Calculated properties

Sn2Ni3Sb2 [Cm, monoclinic] | GAM | density of states N(E) averaged over approximately EF ± 0.2 eV: 0.414 states/eV per atom
Rh2CaGe2 [I4/mmm, tetragonal], neutral germanium self-interstitial, relative to the pure elements, supercell of 25 atoms | r2SCAN+SOC (remark: doubtful: it includes the strain energy of another functional's geometry) | formation energy E_f: 3.8 eV
PbS [P21/m, monoclinic], substitutional aluminum on the lead site (6-fold site), substituted fraction x = 1/16 | GGA-PBEsol | substitution energy: -0.5 eV
BiPd4Pt4 [I4/mmm, tetragonal], (100) slab, film thickness 12.7 Å | HSE | WF: 4.7 eV
Sn6Cu5Au [P-31m, trigonal] | GGA-PBEsol | theoretical electronic band gap: 0.0 eV
AlTi7 [Fm-3m, cubic] | HSE | density of states N(E) averaged over approximately EF ± 0.4 eV: 0.986 states/eV per atom
purple gold (Al2Au), substitutional sodium on the aluminum site, substituted fraction x = 1/32 | r²SCAN (remark: doubtful) | substitution energy: 1.2 eV
AlRh2Mg [P4/mmm, tetragonal], neutral magnesium antisite on the aluminum site, relative to the pure elements, supercell of 32 atoms | r2SCAN+rVV10 (remark: doubtful: it includes the strain energy of another functional's geometry) | formation energy E_f: 1.6 eV
Al2Si2P3Br3 [P31m], sheet, 2 layers | sX-LDA | theoretical smallest direct gap: 2.716 eV
Cr15Ge [Pm-3m, cubic] | PBEsol+DMFT | largest screened d-shell local moment in the paramagnetic phase: 0.172 Bohr magnetons | maximum short-time (τ = 0) d-shell moment: 1.955 Bohr magnetons
Sn2Pt5 [P4/mmm, tetragonal] | PET-OMat-S (machine-learned potential) | elastic constant C44: 66.03 GPa | isotropic Poisson ratio (VRH): 0.351
Be4NaAs3 [R-3m, rhombohedral], neutral oxygen at an interstitial site, relative to the pure elements, supercell of 32 atoms | MACE-MPA-0 (machine-learned potential) | formation energy E_f: -2.3 eV